Computed values

α-Al$_{2}$O$_{3}$ [R$\bar{3}$c], $\mathrm{O_{i}}$-$\mathrm{O_{i}}$, charge +1, spin 1/2, about C1 symmetry, nucleus: Al with 6 O at 1.77 to 2.16 Å, 2.85 Å from the atom with the most spin
functional: HSE06
²⁷Al nuclear quadrupole coupling constant (NQCC): -10.5 MHz
quadrupolar asymmetry parameter η$_{Q}$: 0.70
net spin within the atom's Voronoi cell: 0.002 electrons
integrated s spin density inside the atomic PAW sphere: -0.001 electrons
d-projected spin magnetization within the atom's PAW sphere: 0.001 electrons